DFT results

At the PET-MAD, on structures that it relaxed and DFT didn't level, the (301) surface of Pd4Au5 (I4/mmm) (remark: on (301), next to Au and Pd) shows an energy of H2's fragments side by side by a learned potential, which relaxed the structures of -0.94 eV.